DFT results

PBE+D3(BJ) predicts that a freestanding sheet of TiS2 [P-3m1] (layer count 3) (remark: doubtful) has a DOS near E_F (about ±0.2 eV) of 0.147 states/eV per atom.
PBE predicts that a (1 1 0) slab of RhCoAl2 [P4/mmm] (4.2 Å thick film) has a DOS near E_F (about ±0.2 eV) of 0.980 states/eV per atom, a spin polarisation near the Fermi level of -41.88 % and a maximum atom-resolved spin moment of 0.893 μ_B.
rev-vdW-DF2 predicts that a sheet of As [Cmce] (5 layers) has a DOS near E_F (about ±0.2 eV) of 0.062 states/eV per atom.
AM05 gives a (1 0 0) slab of LaPd2Sb2 [P4/nmm] (9.3 Å thick film) a DOS near E_F (about ±0.2 eV) of 0.553 states/eV per atom.
PBEsol gives a (100) film of SnSb (about 15 Å thick, with Ge for the outermost Sn) (remark: doubtful) a DOS near E_F (about ±0.2 eV) of 0.411 states/eV per atom.
PBEsol predicts that the (11-20) surface of GeSnC2 [R3m] (3.4 Å film) has a DOS near E_F (about ±0.2 eV) of 0.391 states/eV per atom.
LDA predicts that NbWTe4 [Cm] has a DOS near E_F (about ±0.2 eV) of 0.526 states/eV per atom.
rev-vdW-DF2 gives a (11-20) slab of TaW2N3 [P-6m2] (8.7 Å thick film) a DOS near E_F (about ±0.2 eV) of 0.509 states/eV per atom.
LDA gives the (311) surface of Cu [Fm-3m] (7.5 Å film) a DOS near E_F (about ±0.2 eV) of 0.335 states/eV per atom.
PBE gives a (1 1 0) slab of CoNiB2 [Amm2] (5.2 Å thick film) a DOS near E_F (about ±0.2 eV) of 0.455 states/eV per atom.
PBEsol gives a (1 1 0) slab of LiRuGa2 [Fm-3m] (6.4 Å thick film) a DOS near E_F (about ±0.2 eV) of 0.492 states/eV per atom.
LDA gives PtNi3 [C2/c] a DOS near E_F (about ±0.2 eV) of 1.706 states/eV per atom, a spin polarisation near the Fermi level of -71.84 % and a maximum atom-resolved spin moment of 0.671 μ_B.